Crystal	Space group	Theory	Result	measured
CsBrO₃ (cesium bromate)	R3m	r2SCAN	ΔEf -0.7 eV atom⁻¹	formation enthalpy = -374.5 kJ/mol (single crystal, 298 K)
ZnNa₂SiTe₄	P4/nbm	HSEsol	ΔEf -0.6 eV atom⁻¹	-
Co₂LiO₃	C2/m	HSE06	ΔEf -1.6 eV atom⁻¹	-
In₂Au₅Pt	Pmm2	r2SCAN	shear modulus of elasticity 21 GPa; E-modulus 60 GPa	-